Calculated properties

With PBEsol, we obtain for O substituting for N (site 4 of 5) in TaNb4N5 [Cm] (10% O) a density of states within about 0.4 eV of the Fermi level of 0.158 states/eV per atom.

With HISS+SOC, we obtain for tetragonal intermetallic Ti2Ni2AlBi(110) surface [I-42d, No. 122] (10.3 Å thick film) a calculated band gap of 0.45 eV.

Calculations on aluminum incorporated on the cobalt sublattice in tetragonal LaCoC2 (lanthanum cobalt carbide) [P41, No. 76] (12.5% Al doping) with HSE06 yield a calculated gap between filled and empty levels of 0.000 eV.

Calculations on Zr2VSe6 [R-3] with BEEF-vdW yield a calculated band gap of 0.00 eV.

Calculations on tetragonal intermetallic TaAuAl [P4/nmm, No. 129] with PET-OMat-S (machine-learned potential) yield a shear modulus (Hill average) of 38.60 GPa, a Young's modulus (Hill average) of 105.9 GPa, an elastic constant C11 of 162.3 GPa, an elastic constant C12 of 132.6 GPa, an elastic constant C13 of 112.5 GPa and an elastic constant C33 of 200.7 GPa.

With SOGGA, we obtain for cubic intermetallic Pd3Cu [Pm-3m, No. 221] a density of states within about 0.2 eV of the Fermi level of 1.021 states/eV per atom.

With PBEsol, we obtain for rhombohedral intermetallic Mg4NiAu2 [R-3m, No. 166] a density of states within about 0.2 eV of the Fermi level of 0.368 states/eV per atom, a shear modulus (Hill average) of 29.77 GPa, a Young's modulus (Hill average) of 79.15 GPa, an elastic constant C11 of 120.6 GPa, an elastic constant C12 of 64.22 GPa and an elastic constant C13 of 52.25 GPa.

Calculations on lithium incorporated on the palladium sublattice (10-fold site) in hexagonal intermetallic HfPdGa [P-62c, No. 190] (1-in-12 replacement) with r2SCAN yield a lattice constant a of 7.146 Å, a lattice constant c of 6.915 Å, a mean distance from the doped site to its 10 nearest neighbours of 2.761 Å and a change in volume per atom of -0.303 %.

Calculations on cadmium incorporated on the vanadium sublattice in orthorhombic Ca3VN3 (calcium vanadium nitride) [Cmcm, No. 63] (1-in-4 replacement) with r2SCAN+rVV10 yield a substitution energy of 4.35 eV.

With HSEsol, we obtain for tetragonal CsLiMgS2 (cesium lithium magnesium sulfide) [I-4m2, No. 119] a calculated band gap of 4.24 eV.

Calculations on a (111)-oriented surface of cubic Ag3Te (silver telluride) [Pm-3m, No. 221] (9.8 Å thick film) with r2SCAN+SOC yield a density of states within about 0.2 eV of the Fermi level of 0.204 states/eV per atom.

With LDA, we obtain for monoclinic ZnHgSTe [Cm, No. 8] (remark: doubtful: it includes the strain energy of another functional's geometry) a formation energy of -0.34 eV per atom.

With PBEsol, we obtain for tetragonal intermetallic Ru4Rh5 [I4/mmm, No. 139] a lowest optical phonon at the zone centre (negative if imaginary) of 157.5 cm⁻¹.

Calculations on Cs6Pt3CP5 [P1] (middle pair) with WC (remark: doubtful: it includes the strain energy of another functional's geometry) yield an interaction energy of the pair (negative for attraction) of -0.503 eV.

With TM, we obtain for rhombohedral intermetallic LaYBi2(11-20) surface [R-3m, No. 166] (9.1 Å thick film) (remark: doubtful: it includes the strain energy of another functional's geometry) a surface energy of 1.03 J/m².

With r2SCAN+D3(BJ), we obtain for monoclinic W2S3Te [Cm, No. 8] a formation energy of -0.74 eV per atom.

With PET-OMat-S (machine-learned potential), we obtain for a (010)-oriented surface of orthorhombic VW2Si6 (vanadium tungsten silicide) [Immm, No. 71] (3.9 Å thick film) a surface energy of 2.23 J/m².

With HSE06, we obtain for neutral platinum on the nickel site in orthorhombic intermetallic Pt2NiCu5 [Pbam, No. 55] (simulation box of 32 atoms) a density of states within about 0.4 eV of the Fermi level of 0.349 states/eV per atom.

With r2SCAN, we obtain for a sheet of WMo4S10 [Cm] (1 layer) a mean electron effective mass of 0.42 electron masses.

Calculations on monoclinic LaTeO4F(110) surface [C2/m, No. 12] (11.8 Å thick film) with r2SCAN yield an ionization potential of 9.01 eV.

Calculations on Sn substituting for In in InGa2AlAs4 [P-42m] (1 in 4) with PBEsol yield a calculated widest gap near the Fermi level of 0.336 eV and a calculated gap between filled and empty levels of 0.000 eV.

Calculations on Pb substituting for Al (site 1 of 2) in Ga3Al2BAs6 [P1] (1 in 4) with r2SCAN yield a lattice constant a of 3.956 Å, a lattice constant b of 6.860 Å, a lattice constant c of 10.47 Å, a mean distance from the doped site to its 4 nearest neighbours of 2.708 Å and a change in volume per atom of 3.618 %.

With PET-OMat-S (machine-learned potential), we obtain for tetragonal Hf5MoSi4 (hafnium molybdenum silicide) [P4/m, No. 83] an elastic constant C44 of 124.2 GPa, a Poisson's ratio (Hill average) of 0.224, a longitudinal speed of sound in a polycrystal of 5.338 km/s, a transverse speed of sound in a polycrystal of 3.184 km/s and an elastic Debye temperature of 404.9 K.

With r2SCAN+rVV10+SOC, we obtain for tungsten incorporated on the bismuth sublattice in rhombohedral Sc2BiS (scandium bismuth sulfide) [R-3m, No. 166] (1-in-7 replacement) a density of states within about 0.4 eV of the Fermi level of 0.584 states/eV per atom.

Calculations on orthorhombic AlGaBAs3(100) surface [Imm2, No. 44] (11.3 Å thick film) with HSE03 yield a calculated band gap of 0.40 eV.

With HSE12, we obtain for tellurium incorporated on the selenium sublattice in orthorhombic perovskite CuSeO3 (25% Te doping) a calculated gap between filled and empty levels of 3.745 eV, a net spin moment of the cell of 4 μB and a largest spin moment on one atom of 0.780 μB.

With r2SCAN, we obtain for bismuth incorporated on the copper sublattice in cuprite (Cu2O) (1-in-16 replacement) (remark: doubtful: the moment doesn't fit the electron count, so bands are partly filled on this k-mesh) a net spin moment of the cell of 1.852 μB and a largest spin moment on one atom of 0.220 μB.

With HISS, we obtain for a neutral silicon-site vacancy in hexagonal Ta5Si3N [P63/mcm, No. 193] (simulation box of 36 atoms) a density of states within about 0.4 eV of the Fermi level of 0.314 states/eV per atom.

Calculations on tetragonal intermetallic TiCo8(110) surface [I4/mmm, No. 139] (10.5 Å thick film) with PBEsol yield a density of states within about 0.2 eV of the Fermi level of 1.134 states/eV per atom, a spin polarisation near the Fermi level of -67.21 % and a largest spin moment on one atom of 1.623 μB.

Calculations on a (010)-oriented surface of orthorhombic TaFeGe (tantalum iron germanide) [Pnma, No. 62] (3.8 Å thick film) with r2SCAN (remark: doubtful: it includes the strain energy of another functional's geometry) yield a surface energy of 1.80 J/m².

Calculations on the (110) surface of Y3ScIn4 [P4/mmm] (5.1 Å film) with r2SCAN yield a surface energy of 0.97 J/m².

Calculations on the (11-20) surface of FePt2Ni2 [R3m] (8.0 Å film) with PET-OMat-S (machine-learned potential) yield a surface energy of 2.23 J/m².